Calculated properties

* GeSi8C3 (space group Pmm2, No. 25), point defect V_Si⁰ (site 1 of 5), periodic cell with 24 atoms: revTPSS density of states within about 0.4 eV of the Fermi level 0.210 states/eV per atom
* WCoGe2Si2 (space group P4/mmm, No. 123), point defect Ga_Si, 25% Ga substitution: WC density of states within about 0.4 eV of the Fermi level 0.285 states/eV per atom
* Ti2PdPt (space group C2/m, No. 12): r2SCAN formation energy -0.80 eV per atom
* LaPtGa2Al4 (space group P4/mmm, No. 123): PBEsol+SOC volume 18.6 Å³ per atom
* Ti3Sn (space group Pm-3m, No. 221), point defect Au_Sn, 1 in every 8 substituted: r²SCAN+D3(BJ) (remark: doubtful: it includes the strain energy of another functional's geometry) substitution energy 0.07 eV
* Y5HfN6 (space group C2/m): r²SCAN+D3(BJ)-ATM density of states within about 0.4 eV of the Fermi level 0.124 states/eV per atom
* K3HfTa2O9 (space group P-3m1, No. 164), point defect W_Ta, 1 in every 6 substituted: r2SCAN (remark: doubtful) substitution energy 0.47 eV
* NbCrN (space group P4/nmm), Al substituting for Cr, 1 in 8: PBEsol+DMFT largest lasting moment of a d shell in the paramagnet 0.306 μB, largest instantaneous moment of a d shell 1.955 μB
* ordered RbMg0.5Cd0.5F3 (space group Fm-3m, No. 225): r²SCAN+D3(BJ)-ATM (remark: doubtful) hole mass (harmonic mean over directions) 6.830 m_e
* ScPt7 (space group Fm-3m, No. 225), point defect Au_Pt (next to 10 Pt and 2 Sc), 1 in every 28 substituted: HISS density of states within about 0.4 eV of the Fermi level 0.654 states/eV per atom
* AuBi (space group Fm-3m): WC density of states within about 0.2 eV of the Fermi level 0.493 states/eV per atom, mean Fermi velocity 12.78 10⁵ m/s
* In4GaAlSb6 (space group Pmm2, No. 25), point defect Mg_In (site 2 of 4), 1 in every 8 substituted: r²SCAN+rVV10 (remark: doubtful) density of states within about 0.4 eV of the Fermi level 0.375 states/eV per atom
* BaPdZn2 (space group Cmcm): PBEsol formation energy -0.42 eV per atom
* ordered K0.5Na0.5SrBr3 (space group R3, No. 146): HSE06 calculated widest gap near the Fermi level 5.672 eV, calculated gap between filled and empty levels 5.672 eV
* LaPtNi3Pd (space group Imma, No. 74): PBEsol (remark: doubtful: the cell and its end members may not have kept one structure) energy of mixing from LaPtPd4 and LaPtNi4 in the Cmmm structure 14.63 meV/atom
* CsBr2 (space group I4/mmm, No. 139): sX-LDA calculated band gap 2.96 eV